Q: What does r²SCAN give for InAuSb2 in P-4m2, tetragonal (lattice parameters set to InGaSb2 values)?
A: The average nearest-neighbor distance is 2.725 Å and the average of the 4 shortest interatomic distances from the Au site is 2.671 Å.

Task: estimate the GGA-PBEsol result for Ti2W2C3 in C2/m, monoclinic.
Answer: heat of formation -0.6 eV per atom

Task: estimate the GGA-PBEsol result for Sr2CaF6 in Immm, orthorhombic.
Answer: effective mass of electrons 0.52 mₑ

Q: What does GGA-PBEsol give for Li2TlNO4 in I-42m, tetragonal?
A: The effective mass of electrons is 0.72 mₑ.